DFT results

[MACE-MPA-0 (machine-learned potential)] MgAu5As [P4/mmm] (remark: without LO-TO splitting): top optical phonon = 202 cm-1
[r²SCAN] AlNiPdHf [#216]: density of states within about 0.2 eV of the Fermi level = 0.616 states/eV per atom, mean Fermi velocity = 4.384 10⁵ m/s, Drude plasma energy (mean over directions) = 4.777 eV, resistivity times mean free path, ρλ (mean over directions) = 10.34 10⁻¹⁶ Ω m²
[r²SCAN] YInLi2Se4 [#10]: mean distance from the In site to its 6 nearest neighbours = 2.790 Å
[revPBE0] ordered AgGaS1.5Te0.5 [#5], (010)-plane biaxial strain: -0.75%: computed band gap = 2.62 eV
[AM05] AlRuNb [#63]: volume = 15.6 Å³/atom
[LDA (VWN)] L10 MnPd [P4/mmm], -0.75% uniaxial strain along [110]: density of states within about 0.4 eV of the Fermi level = 0.598 states/eV per atom, largest spin moment on one atom = 3.797 μB; vs experiment: unstrained MnPd (CuAuI type, P4/mmm): ordered moment 4.4 μB (for Mn, 298 K, neutron diffraction)
[GGA-PBEsol] MgAgCl3 [P-31m] (remark: without LO-TO splitting): top optical phonon = 301 cm-1
[MACE-MPA-0 (machine-learned potential)] PdIn2 [I4/mcm], +0.8% biaxial strain in the (100) plane: energy relative to the unstrained cell = 0.749 meV/atom, mean in-plane stress, positive in tension = 0.702 GPa
[PET-MAD-S 1.6 (machine-learned potential)] AlYLaZn [#216]: lowest optical phonon at the zone centre (negative if imaginary) = 102.2 cm⁻¹
[SevenNet-l3i5 (machine-learned potential)] Bi3Al3K2CsH3 [#146]: energy of formation = -0.28 eV/atom
[GGA-PBEsol] hexagonal Pd2Ge (remark: without LO-TO splitting): top optical phonon = 241 cm-1
[GGA-PBEsol] PtCu2Al2 [Cm]: longitudinal speed of sound in a polycrystal = 5.127 km/s, transverse speed of sound in a polycrystal = 2.586 km/s, elastic Debye temperature = 365.2 K